Computed values

I incorporated on the S sublattice (site 3 of 3) in Ta4MoS3Se7 (space group No. 8) (1 in 9) was studied in rVV10, where its electronic DOS in a window of about ±0.4 eV centered on the Fermi energy equals 0.556 states/eV per atom. B incorporated on the Si sublattice (site 3 of 5) in Ta3Si5C8 (space group No. 6) (1 in 10) was studied in DFT (PBEsol), where its substitution energy E_sub equals 1.29 eV. Within DFT (PBEsol), the (010) surface of V3C (space group Cmcm) (12.6 Å film) is found to have an electronic DOS in a window of about ±0.2 eV centered on the Fermi energy of 0.891 states/eV per atom. Within HSE06+D3, a 2D form of TeSe2 (space group No. 166) (2 layers) is found to have an energy of cleavage of 0.24 J/m^2. Within r2SCAN meta-GGA, vanadium incorporated on the Co sublattice in D019 WCo3 (space group No. 194) (1 in 18) is found to have an electronic DOS in a window of about ±0.4 eV centered on the Fermi energy of 0.620 states/eV per atom, a spin polarization near E_F of 0.68 % and a largest single-site spin moment (m_max) of 1.032 μB. Within r2SCAN meta-GGA, a (100) film of CaZnGa3 (about 8 Å thick, with Eu for the outermost Ca) is found to have an E_vac − E_F of 3.86 eV. Zn3Hg5Se4Te4 (space group No. 1) was studied in PET-OMAD-S (machine-learned potential), where its bulk modulus equals 45 GPa. Within MACE-MPA-0 (machine-learned potential), neutral Cu on the Zr site in Cu2MnZrS4 (space group No. 42) (32-atom cell, from the pure elements) is found to have an E_form of 3.53 eV. The (0001) surface of alpha-Ga2O3 (space group R-3c) (9.0 Å film) was studied in DFT (PBEsol), where its conduction band minimum below the vacuum level equals 4.07 eV. Experiment gives Ga2O3 (C2/m) an electron affinity of 4 eV. Fe incorporated on the Ni sublattice in Ni2As (space group No. 225) (1 in 16) was studied in MACE-MPA-0 (machine-learned potential), where its substitution energy E_sub equals 0.43 eV. A neutral Te vacancy (next to 3 Cd and 1 Hg) in ordered Cd0.6Hg0.4Te (space group No. 8) (30-atom cell, from the pure elements) was studied in r²SCAN+D3(BJ)+SOC (remark: doubtful: it includes the strain energy of another functional's geometry), where its E_form equals 2.22 eV. InSbSSe2 (space group No. 156) was studied in PET-OMat-S+D3(BJ) (machine-learned potential) (remark: without LO-TO splitting), where its top zone-centre optical mode equals 222 cm-1.